Computed values

La₄YCu₅ in P4/mmm, #123, (110) face, 10.0 Å thick film | DFT-r2SCAN | average nearest-neighbor distance ⟨d_NN⟩: 2.878 Å | height difference between the highest and lowest nuclei in the film: 8.019 Å | shortest nearest-neighbor distance: 2.757 Å
TiCu5 in F-43m | SevenNet-l3i5 (machine-learned potential) | Hill-averaged shear modulus G_H: 51.91 GPa | Young's modulus (Voigt–Reuss–Hill average): 140.7 GPa | second-order elastic constant C11: 215.5 GPa | second-order elastic constant C12: 135.6 GPa | second-order elastic constant C44: 61.88 GPa | ν_VRH: 0.355